First-principles data

slab model of the orthorhombic Pca21 ZrO₂ (010) surface (free-standing, 6 cation layers), polarization axis c, +1.5% applied biaxial strain, adsorbate-free | HSE06 on r²SCAN+rVV10 geometries (remark: not checked against measurements; it may have no barrier to the lower form; only metastable; the k-mesh can miss a band edge) | Eea relative to the bulk conduction-band edge (mean of both sides): 3.11 eV
slab model of the orthorhombic Pca21 Hf₀.₅Zr₀.₅O₂ (101) surface (free-standing, 8 cation layers), polarization along the c axis, alternating Hf/Zr layers, per 37 Å² surface cell: 2 adsorbed H₂O per side, 1 H⁺ moved from the positive to the negative side | r²SCAN+rVV10 (remark: not checked against measurements; sensitive to the arrangement of H; the k-mesh can miss a band edge) | depth of the bulk conduction band minimum below the vacuum level of the positive polar face: 2.28 eV | bulk-referenced electron affinity (negative polarization face): 1.02 eV